- the gas-phase dissociative electron attachment e⁻ + TiCl3(OH) → TiCl2(OH) + Cl⁻: ωB97M-V//ωB97X-D3(BJ) (remark: not checked against measurements; unsure, as CCSD(T) disagrees) thermochemical threshold at 0 K 0.12 eV